Simulation summary

r2SCAN run on InGaZnO4 in the amorphous state, O atom (neighbours Ga at 1.89 Å (which has 4 O), Zn at 2.06 Å (4 O), Zn at 2.08 Å (3 O), In at 2.17 Å (5 O); 2.83 Å from the defect) at interstitial H (charge -1; as H on metal; nearest metals Zn at 1.6 Å, Zn at 1.7 Å, Zn at 3.0 Å, Ga at 3.1 Å and Zn at 3.2 Å) (remark: such values missed their lab check; a learned potential made the glass; usually not the lowest form at this charge) finished: quadrupole coupling C_Q of ¹⁷O = 2.53 MHz, field-gradient asymmetry η = 0.50
r2SCAN+rVV10 run on α-cristobalite SiO2(101) slab with single (Q3) silanols at a coverage of 4.9 nm⁻², Hf atom (in C11H13Hf; bonded to 11 C, and to O of the surface) of the adsorbed product of the step O-H* + HfCp2Me2 → O-Hf(C5H5)2Me* + CH4, coverage 0.61 × 10¹⁴ cm⁻² (remark: the product may have lower forms) finished: shortest bond length Hf-C = 2.26 Å, longest bond length Hf-C = 2.54 Å, bond length Hf-O (to the surface) = 1.99 Å, height above the adsorbate-free surface's top heavy atom = 2.1 Å